- Y$_2$AgO$_2$ (space group I4/mmm, tetragonal): DFT (r2SCAN) bare plasma frequency ω$_{pl}$ 3.98 eV, rms band velocity at the Fermi level 7.98 ×10⁵ m/s, ρ·λ 25.1 ×10⁻¹⁶ Ω m², plasma frequency along the direction where it is lowest 0.66 eV, ω$_p$,max 4.85 eV, resistivity–mean free path product along the best axis 16.9 ×10⁻¹⁶ Ω m²
- NiPt$_5$Ag$_2$ (space group I4/mmm, tetragonal): r²SCAN+SOC MCA constant -2.12 MJ/m³, magneto-crystalline anisotropy energy E$_{MCA}$ -1.6 meV per magnetic atom, total spin magnetisation (μ₀M_spin) 0.17 T
- La$_6$Bi$_3$Sb$_2$Se (space group C2/m, monoclinic): r²SCAN+rVV10 bulk modulus 58 GPa
- Pd$_2$AuBr$_6$ (space group C2/m, monoclinic): r²SCAN+rVV10 shifted to the HSE06 gap computed optical absorption onset relative to E$_g$ 0.18 eV, threshold energy for direct absorption of 10 per micrometer 1.29 eV, 589 nm absorption coefficient due to k-conserving transitions 9.7 per μm, ideal solar cell efficiency η (thickness L = 0.5 μm, direct absorption) 27.4 %
- Y$_5$Bi$_4$Te (space group Immm, orthorhombic): r²SCAN+rVV10 optical absorption per unit volume of a small spherical particle in water between 400 and 700 nm 11 μm²/μm³, optical absorption per unit volume of a small spherical particle in water between 700 and 1350 nm 4.1 μm²/μm³
- Zr2Au (space group C2/m): DFT (r2SCAN) mean Bader basin volume V$_{Bader}$ of Zr 18.9 Å^3, mean Bader basin volume V$_{Bader}$ of Au 25.3 Å^3
- Sr2Pb2GdCu3O8 (space group P4/mmm): DFT (r2SCAN) Weiss constant θ -14 K, total magnon bandwidth W$_{mag}$ 456 meV
- C18H19N (space group C2): r²SCAN+SOC valence-band spin splitting 0.00 meV, magnitude of the conduction-band spin splitting 0.00 meV